{"compound": "trigonal ZrTiS₄", "space_group": "P3m1, #156", "system": "+0.75% [11-20] uniaxial strain", "method": "GW (G0W0 from PBE)", "calculated VBM–CBM gap [eV]": 0.96}
{"compound": "AlSc3O6", "space_group": "R3", "method": "HSE06", "calculated VBM–CBM gap [eV]": 6.20}
{"compound": "monoclinic Sn₄Se₅S₃", "space_group": "Cm, #8", "system": "+1% isotropic strain within the (010) plane", "method": "LDA", "calculated VBM–CBM gap [eV]": 0.23}
{"compound": "hexagonal Mg₄As₂S", "space_group": "P-6m2, #187", "method": "HSE06+D3(BJ)-ATM", "calculated VBM–CBM gap [eV]": 1.31}
{"compound": "hexagonal TaFeP₂I₂", "space_group": "P-6m2, #187", "method": "LDA", "calculated VBM–CBM gap [eV]": 0.00}
{"compound": "orthorhombic Mo₂WTaS₈", "space_group": "Imm2, #44", "system": "+3.6% isotropic strain within the (010) plane", "method": "r2SCAN+rVV10", "calculated VBM–CBM gap [eV]": 0.00}
{"compound": "cubic Al₃BAs₄", "space_group": "P-43m, #215", "method": "r2SCAN+D3(BJ)", "calculated VBM–CBM gap [eV]": 0.86}
{"compound": "CoNiAl2", "space_group": "P4/mmm", "system": "at 1.5 GPa", "method": "PBEsol", "calculated VBM–CBM gap [eV]": 0.00}
{"compound": "tetragonal HgMgI₄", "space_group": "P-4m2, #115", "system": "(001)-plane biaxial strain: +1.5%, cell clamped out of plane", "method": "HSE06@PBE", "calculated VBM–CBM gap [eV]": 2.67}
{"compound": "rhombohedral Zr₂BiNaO₆", "space_group": "R3, #146", "system": "(10-10)-plane biaxial strain: +2%, cell clamped out of plane", "method": "HSE06@PBE", "calculated VBM–CBM gap [eV]": 4.79}
{"compound": "Zr3VS8", "space_group": "P2/m", "method": "LDA", "calculated VBM–CBM gap [eV]": 0.00}
{"compound": "zinc-blende CdTe", "space_group": "F-43m", "method": "WC", "calculated VBM–CBM gap [eV]": 0.61, "experiment": "band gap = 1.43 eV (zincblende, 298 K)"}
{"compound": "orthorhombic PdCo₃B₂", "space_group": "Fmm2, #42", "method": "LDA", "calculated VBM–CBM gap [eV]": 0.00}
{"compound": "trigonal VPbCO", "space_group": "P3m1, #156", "system": "+1.5% shear, axes [1-100] and [0001]", "method": "PBE", "calculated VBM–CBM gap [eV]": 0.00}
{"compound": "orthorhombic In₈SeSTe₆", "space_group": "Cmm2, #35", "method": "r²SCAN", "calculated VBM–CBM gap [eV]": 0.24}
{"compound": "monoclinic CSi₂N₄", "space_group": "P2₁/m, #11", "system": "+2% [010] uniaxial strain", "method": "RPBE", "calculated VBM–CBM gap [eV]": 1.77}